DFT results

When orthorhombic Ca2Ni3 in Cmce, #64 is calculated with r2SCAN, the Ni 3d PDOS per atom integrated over occupied states is 9.0 and the nickel 3d band centre (filled states only, Fermi level at zero) is -1.61 eV.
When tetragonal MnPt5Zn4 in P4/mmm, #123 is calculated with r2SCAN, the Mn 3d PDOS per atom integrated over occupied states is 5.5, the manganese 3d band centre (filled states only, Fermi level at zero) is -3.25 eV, the Pt 5d PDOS per atom integrated over occupied states is 9.3, the platinum 5d band centre (filled states only, Fermi level at zero) is -3.40 eV, the Zn 3d PDOS per atom integrated over occupied states is 10 and the zinc 3d band centre (filled states only, Fermi level at zero) is -7.39 eV.
We ran r2SCAN+U on rhombohedral Ba4CoOs2O12 in R-3m, #166 and found that its Ba 5p PDOS per atom integrated over occupied states is 5.9, its barium 5p band centre (filled states only, Fermi level at zero) is -11.90 eV, its Co 3d PDOS per atom integrated over occupied states is 7.1, its cobalt 3d band centre (filled states only, Fermi level at zero) is -3.78 eV, its Os 5d PDOS per atom integrated over occupied states is 4.8 and its osmium 5d band centre (filled states only, Fermi level at zero) is -6.43 eV.
When monoclinic RbBiCrCl6 in C2, #5 is calculated with r2SCAN+U+rVV10, the Rb 4p PDOS per atom integrated over occupied states is 6.0, the barycentre of the filled part of the Rb 4p band referenced to the valence band edge Ev is -10.49 eV, the Bi 6s PDOS per atom integrated over occupied states is 2.0, the barycentre of the filled part of the Bi 6s band referenced to the valence band edge Ev is -10.47 eV, the Bi 6p PDOS per atom integrated over occupied states is 1.8 and the Cr 3d PDOS per atom integrated over occupied states is 4.6.
When tetragonal PbSnTe2 in P4/mmm, #123 is calculated with r2SCAN+rVV10, the Te 5s PDOS per atom integrated over occupied states is 1.8, the barycentre of the filled part of the Te 5s band referenced to the valence band edge Ev is -11.64 eV, the Te 5p PDOS per atom integrated over occupied states is 4.4 and the barycentre of the filled part of the Te 5p band referenced to the valence band edge Ev is -3.03 eV.
When rhombohedral Nb3Mn8Ga in R3m, #160 is calculated with r2SCAN, the Ga 4p PDOS per atom integrated over occupied states is 2.7 and the gallium 4p band centre (filled states only, Fermi level at zero) is -3.39 eV.
When monoclinic Rb3NpO4(OH)2·H2O in P21/c, #14 is calculated with r2SCAN, the Rb 4p PDOS per atom integrated over occupied states is 6.0, the barycentre of the filled part of the Rb 4p band referenced to the valence band edge Ev is -9.13 eV, the Np 6d PDOS per atom integrated over occupied states is 1.8, the barycentre of the filled part of the Np 6d band referenced to the valence band edge Ev is -3.04 eV, the Np 5f PDOS per atom integrated over occupied states is 3.6 and the barycentre of the filled part of the Np 5f band referenced to the valence band edge Ev is -1.67 eV.
We ran r2SCAN on tetragonal CsTaCl2F4 in P42/mcm, #132 and found that its Cs 5p PDOS per atom integrated over occupied states is 6.0, its barycentre of the filled part of the Cs 5p band referenced to the valence band edge Ev is -5.14 eV, its Ta 5d PDOS per atom integrated over occupied states is 2.2, its barycentre of the filled part of the Ta 5d band referenced to the valence band edge Ev is -3.59 eV, its Cl 3p PDOS per atom integrated over occupied states is 5.4 and its barycentre of the filled part of the Cl 3p band referenced to the valence band edge Ev is -0.66 eV.
We ran r2SCAN on Eu5Ta4O15 in P-3m1 and found that its O 2p PDOS per atom integrated over occupied states is 4.9 and its oxygen 2p band centre (filled states only, Fermi level at zero) is -5.79 eV.
When hexagonal Ni2SbTe in P-6m2, #187 is calculated with r2SCAN, the Te 5s PDOS per atom integrated over occupied states is 1.8, the tellurium 5s band centre (filled states only, Fermi level at zero) is -12.47 eV, the Te 5p PDOS per atom integrated over occupied states is 4.3 and the tellurium 5p band centre (filled states only, Fermi level at zero) is -4.57 eV.
When hexagonal Ca6PtP2 in P-62m, #189 is calculated with r2SCAN+rVV10, the Pt 5d PDOS per atom integrated over occupied states is 9.4, the platinum 5d band centre (filled states only, Fermi level at zero) is -3.01 eV, the P 3p PDOS per atom integrated over occupied states is 5.0 and the phosphorus 3p band centre (filled states only, Fermi level at zero) is -2.73 eV.
We ran r2SCAN+rVV10 on tetragonal Ag3Hg2In3Te8 in P-4, #81 and found that its Ag 4d PDOS per atom integrated over occupied states is 9.9, its barycentre of the filled part of the Ag 4d band referenced to the valence band edge Ev is -3.89 eV, its Hg 5d PDOS per atom integrated over occupied states is 10, its barycentre of the filled part of the Hg 5d band referenced to the valence band edge Ev is -7.08 eV, its In 5s PDOS per atom integrated over occupied states is 1.1 and its barycentre of the filled part of the In 5s band referenced to the valence band edge Ev is -6.27 eV.
We ran r2SCAN+rVV10 on (NH3OH)2SiF6·2H2O in C2/c and found that its O 2p PDOS per atom integrated over occupied states is 4.8, its barycentre of the filled part of the O 2p band referenced to the valence band edge Ev is -2.85 eV, its F 2p PDOS per atom integrated over occupied states is 5.7 and its barycentre of the filled part of the F 2p band referenced to the valence band edge Ev is -2.69 eV.
We ran r2SCAN+rVV10 on hexagonal Am3Bi in P63/mmc, #194 and found that its Bi 6p PDOS per atom integrated over occupied states is 3.2 and its bismuth 6p band centre (filled states only, Fermi level at zero) is -2.92 eV.
When YVSe4 in P-1 is calculated with r2SCAN+rVV10, the Y 4d PDOS per atom integrated over occupied states is 1.8, the V 3d PDOS per atom integrated over occupied states is 3.8, the barycentre of the filled part of the V 3d band referenced to the valence band edge Ev is -2.17 eV, the Se 4p PDOS per atom integrated over occupied states is 4.5 and the barycentre of the filled part of the Se 4p band referenced to the valence band edge Ev is -2.01 eV.
We ran r2SCAN+rVV10 on monoclinic Sn2(SO4)F2·H2O in P21/c, #14 and found that its Sn 5s PDOS per atom integrated over occupied states is 1.8, its barycentre of the filled part of the Sn 5s band referenced to the valence band edge Ev is -3.32 eV, its Sn 5p PDOS per atom integrated over occupied states is 0.9, its barycentre of the filled part of the Sn 5p band referenced to the valence band edge Ev is -3.83 eV, its H 1s PDOS per atom integrated over occupied states is 0.4 and its barycentre of the filled part of the H 1s band referenced to the valence band edge Ev is -8.15 eV.
We ran r2SCAN+rVV10 on tetragonal SrFeZnP in P4/nmm, #129 and found that its Fe 3d PDOS per atom integrated over occupied states is 6.9, its iron 3d band centre (filled states only, Fermi level at zero) is -2.83 eV, its Zn 3d PDOS per atom integrated over occupied states is 10, its zinc 3d band centre (filled states only, Fermi level at zero) is -7.39 eV, its P 3p PDOS per atom integrated over occupied states is 4.3 and its phosphorus 3p band centre (filled states only, Fermi level at zero) is -4.07 eV.
We ran r2SCAN on hexagonal Y3Mg3IrPdCu in P-6, #174 and found that its Cu 3d PDOS per atom integrated over occupied states is 9.8 and its copper 3d band centre (filled states only, Fermi level at zero) is -3.26 eV.
When orthorhombic Sc2Pd4GaSi in Amm2, #38 is calculated with r2SCAN, the Sc 3d PDOS per atom integrated over occupied states is 1.7, the scandium 3d band centre (filled states only, Fermi level at zero) is -2.17 eV, the Pd 4d PDOS per atom integrated over occupied states is 9.2, the palladium 4d band centre (filled states only, Fermi level at zero) is -3.57 eV, the Ga 4s PDOS per atom integrated over occupied states is 1.3 and the gallium 4s band centre (filled states only, Fermi level at zero) is -6.83 eV.
We ran r2SCAN on Sc2NiGa3 in Cm and found that its Sc 3d PDOS per atom integrated over occupied states is 1.8, its scandium 3d band centre (filled states only, Fermi level at zero) is -1.94 eV, its Ni 3d PDOS per atom integrated over occupied states is 8.9, its nickel 3d band centre (filled states only, Fermi level at zero) is -1.94 eV, its Ga 4s PDOS per atom integrated over occupied states is 1.1 and its gallium 4s band centre (filled states only, Fermi level at zero) is -6.91 eV.
When TiFeP in P-62m is calculated with r2SCAN, the Ti 3d PDOS per atom integrated over occupied states is 3.1, the titanium 3d band centre (filled states only, Fermi level at zero) is -2.74 eV, the Fe 3d PDOS per atom integrated over occupied states is 6.9, the iron 3d band centre (filled states only, Fermi level at zero) is -2.56 eV, the P 3p PDOS per atom integrated over occupied states is 3.9 and the phosphorus 3p band centre (filled states only, Fermi level at zero) is -5.27 eV.
When orthorhombic ZnZrTe2 in Amm2, #38 is calculated with r2SCAN, the Te 5p PDOS per atom integrated over occupied states is 4.6 and the tellurium 5p band centre (filled states only, Fermi level at zero) is -3.68 eV.
When tetragonal MgPd6Au2 in P42/mnm, #136 is calculated with r2SCAN, the Pd 4d PDOS per atom integrated over occupied states is 9.4, the palladium 4d band centre (filled states only, Fermi level at zero) is -2.28 eV, the Au 5d PDOS per atom integrated over occupied states is 9.7 and the gold 5d band centre (filled states only, Fermi level at zero) is -4.22 eV.
We ran r2SCAN on tetragonal Cr3Pd12Cu in P4/mmm, #123 and found that its Cr 3d PDOS per atom integrated over occupied states is 4.8, its chromium 3d band centre (filled states only, Fermi level at zero) is -1.85 eV, its Pd 4d PDOS per atom integrated over occupied states is 9.3, its palladium 4d band centre (filled states only, Fermi level at zero) is -2.78 eV, its Cu 3d PDOS per atom integrated over occupied states is 9.8 and its copper 3d band centre (filled states only, Fermi level at zero) is -2.01 eV.